According to r2SCAN meta-GGA, barium antimonate (P-31m) (calculated at 600 K) has a median group velocity of heat-carrying phonons along the direction of lowest thermal conductivity of 1.6 km s⁻¹ and a median relaxation time of heat-carrying phonons along the lowest-κ direction of 6.7 ps.

At the r²SCAN+rVV10 level, CsDyCdSe₃ (Cmcm) (calculated at 600 K) shows a median v_g of heat-carrying phonons along the κ_max direction of 1.2 km s⁻¹ and a median τ of heat-carrying phonons along the κ_max direction of 4.1 ps.

According to r²SCAN+rVV10, BaP15 (P-1) (at 600 K) has a median v_g of heat-carrying phonons along the κ_max direction of 2.6 km s⁻¹ and a median τ of heat-carrying phonons along the κ_max direction of 3.9 ps.

According to r2SCAN meta-GGA, AgWSbO₆ (P-31c) (calculated at 600 K) has a median v_g of heat-carrying phonons along the κ_max direction of 1.9 km s⁻¹ and a median τ of heat-carrying phonons along the κ_max direction of 1.7 ps.

At the r²SCAN+rVV10 level, selenium dioxide (P2₁2₁2₁) (calculated at 300 K) shows a median v_g of heat-carrying phonons along the κ_max direction of 2.3 km s⁻¹ and a median τ of heat-carrying phonons along the κ_max direction of 4.1 ps.

According to r²SCAN+U, CuFeAsO₆ (C2/c) (calculated at 300 K) has a median group velocity of heat-carrying phonons along the direction of lowest thermal conductivity of 2.0 km s⁻¹ and a median relaxation time of heat-carrying phonons along the lowest-κ direction of 10 ps.

At the r2SCAN meta-GGA level, Ga2(HPO3)3 (P63/m) (at 600 K) shows a median v_g of heat-carrying phonons along the κ_max direction of 2.6 km s⁻¹ and a median τ of heat-carrying phonons along the κ_max direction of 1.8 ps.

According to r2SCAN meta-GGA, anatase (titanium dioxide) (calculated at 300 K) has a median v_g of heat-carrying phonons along the κ_max direction of 3.3 km s⁻¹ and a median τ of heat-carrying phonons along the κ_max direction of 3.7 ps.